Simulation summary

With r²SCAN, we obtain for the Ir2Si(111) surface (space group Fm-3m) a specific surface energy of 2.3 J/m^2.
Calculations on the Cs2S2O6(21-30) surface (space group P63mc) with r2SCAN+rVV10 yield a specific surface energy of 0.3 J/m^2.
With r²SCAN, we obtain for the Pd6Zn7(001) surface (space group Immm) a specific surface energy of 1.1 J/m^2.
Calculations on the (051) surface of TaPd2 (space group Immm) with r2SCAN+rVV10 yield a specific surface energy of 2.7 J/m^2.
Calculations on the PbPo(331) surface (space group Fm-3m) with r2SCAN+rVV10 yield a specific surface energy of 0.5 J/m^2.
With GGA-PBEsol, we obtain for the Ba3Y4O9(10-17) surface (space group R3) a specific surface energy of 1.0 J/m^2.
With r²SCAN, we obtain for the CoPtSi(210) surface (space group Pnma) a specific surface energy of 1.5 J/m^2.
With r²SCAN, we obtain for the Cs2HgZn2GeTe6(110) surface (space group C2/c) a specific surface energy of 0.2 J/m^2.